Formula	Space group	Method	Energy of formation [eV/atom]
MnPdTe4	C2/m	r²SCAN+rVV10	-0.35
C6H18SSi2	C2/c	r²SCAN+rVV10	-0.27
Zr2CoAl3	P6_3/mmc	DFT (r2SCAN)	-0.56
B2 FeRh	Pm-3m	DFT (r2SCAN)	-0.23
BiGaAl2S6	C2/c	r²SCAN+rVV10	-0.87
Sc4Hf	Cmmm	DFT (r2SCAN)	0.11
C14H8I2N4	P2_1/c	r²SCAN+rVV10	0.24
Ba3Lu2UO9	P-3m1	DFT (r2SCAN)	-3.50
V3Cr3B4	Amm2	DFT (r2SCAN)	-0.55
NaBiCd2O4	I-4m2	DFT (r2SCAN)	-1.31
CdNiSnO4	Imma	r²SCAN+U	-1.59
CmPtP	P-6m2	DFT (r2SCAN)	-1.39
Li4SmTb3Se8	R-3m	DFT (r2SCAN)	-1.96
Ag3SnI2F6	C2/m	DFT (r2SCAN)	-1.58
NaTl3Mn2Cl9	P-3m1	r²SCAN+U+rVV10	-1.42
AgS	C2/c	DFT (r2SCAN)	-0.04
AcPt2Pb	Pmma	DFT (r2SCAN)	-0.89
MgCoIn2	Cmcm	DFT (r2SCAN)	0.01
GdYCu2O4	P-3m1	DFT (r2SCAN)	-2.54
LaMg6In4	P-6m2	DFT (r2SCAN)	-0.24
Sm2Cr2Fe15	R-3m	DFT (r2SCAN)	0.11
Cs3Bi2NpSe6	C2/m	r²SCAN+rVV10	-1.22
CoNi2AgN	P4/mmm	DFT (r2SCAN)	0.05
Ca6Ag2NS	P2_1/c	r²SCAN+rVV10	-0.81